DFT results

Ag2AuZnGa [P21/m, no. 11] | r2SCAN | EFG V_zz (Au) -3.10 ×10²¹ V/m² | EFG asymmetry (Au) 0.53 | absolute value of the nuclear quadrupole coupling constant of gold 41.0 MHz | highest zero-field quadrupole resonance frequency of the Au nuclei 21.4 MHz
MgCu2-type BaRh2 | r2SCAN | spin-wave stiffness constant D 1040 meV Å² | exchange stiffness coefficient 3.6 pJ/m
TaCo2Pd [P4/mmm, no. 123] | r²SCAN + SOC | orbital contribution to the Ta magnetic moment with spins oriented along the c axis -0.017 Bohr magnetons | tantalum orbital moment m_orb for S ∥ a -0.016 Bohr magnetons
Sr3GaP3 [Cmce] | HSE06 + SOC | undoped electrical conductivity over relaxation time at 600 K 6.7e-06 ×10¹⁸ per Ω m s
Hf4IrPd [P4/mcc, no. 124], 193Ir Mössbauer spectrum | r2SCAN | quadrupole splitting ΔE_Q of Ir -2.84 mm/s | EFG V_zz (Ir) -18.4 ×10²¹ V/m² | EFG asymmetry (Ir) 0.00
SrCa3IrO6 [C2, no. 5], 193Ir Mössbauer spectrum | r2SCAN | quadrupole splitting ΔE_Q of Ir -5.07 mm/s | EFG V_zz (Ir) -29.8 ×10²¹ V/m² | EFG asymmetry (Ir) 0.80
ZnInGaO4 [R3m], Sn on Ga's site, in the growth that favours it most | r²SCAN with HSE06 band edges (remark: further charges may be stable) | E_form at the VBM (q = 0) 0.78 eV
Sr4Ta2O9 [P63/m], electrons | r²SCAN + SOC | peak relaxation-time-normalized power factor at 300 K 3.3 ×10¹⁰ W/(m K² s)
CaTi2IrO8 [Cmmm, no. 65], 193Ir Mössbauer spectrum | r2SCAN | quadrupole splitting ΔE_Q of Ir -1.86 mm/s | EFG V_zz (Ir) -11.4 ×10²¹ V/m² | EFG asymmetry (Ir) 0.57
1L Bi2Te3/VS2 interface | r²SCAN+rVV10 with HSE06 band edges (remark: this method failed a lab check: a barrier's change between two contacts, against spectra) | n-type barrier height 0.10 eV | p-type barrier height 0.338 eV
NbVFe [Imma, no. 74] | r²SCAN + SOC | niobium orbital moment m_orb for S ∥ a -0.013 Bohr magnetons | vanadium orbital moment m_orb for S ∥ a -0.014 Bohr magnetons | iron orbital moment m_orb for S ∥ a 0.036 Bohr magnetons | orbital contribution to the Fe magnetic moment with spins oriented along the c axis 0.041 Bohr magnetons
La2Co3 [Cmce, no. 64] | r²SCAN + SOC | magnetocrystalline anisotropy energy per unit volume 0.30 MJ/m³ | anisotropy energy E_ani 0.062 meV per magnetic atom